Computed values

ordered CuIn0.5Ga0.5O2 (P2/m, No. 10) by revPBE+D3(BJ) (remark: doubtful: the gap is so narrow that the bands may be inverted) => hole mass (harmonic mean over directions) 1.108 m_e
KZnLaH6 (P3m1, No. 156) by revPBE => hole mass (harmonic mean over directions) 0.518 m_e
HfSnO4 (P-4m2) by SCAN => hole mass (harmonic mean over directions) 1.732 m_e
clinoenstatite-type magnesium metagermanate, +1.2% uniaxial strain along [001] by DFT (LDA) => hole mass (harmonic mean over directions) 1.918 m_e, energy relative to the unstrained cell 0.974 meV/atom, uniaxial stress, positive in tension 2.430 GPa
HfSi3O8 (C2, No. 5) by DFT-PBE (remark: doubtful) => hole mass (harmonic mean over directions) 4.746 m_e
3C-carborundum (F-43m, No. 216) by WC => hole mass (harmonic mean over directions) 0.492 m_e; vs expt.: hole mass 0.45 m_e (3C)
WSeTe (Cm, No. 8), +1.6% biaxial strain in the (001) plane by rVV10 => hole mass (harmonic mean over directions) 1.203 m_e, energy relative to the unstrained cell 3.669 meV/atom, mean in-plane stress, positive in tension 1.453 GPa
rutile germanium(IV) oxide by DFT (LDA) => hole mass (harmonic mean over directions) 1.298 m_e
LuGaAl2O6 (R3, No. 146) by DFT-PBEsol => hole mass (harmonic mean over directions) 3.159 m_e
Zr2As3PS12 (Pm, No. 6) by DFT (LDA) (remark: doubtful) => hole mass (harmonic mean over directions) 0.817 m_e
Pb2CuTeO6 (I4/m, No. 87) by r2SCAN+rVV10 (remark: doubtful) => hole mass (harmonic mean over directions) 1.029 m_e
ScI3O9 (P63, No. 173) by DFT (LDA) (remark: doubtful) => hole mass (harmonic mean over directions) 4.296 m_e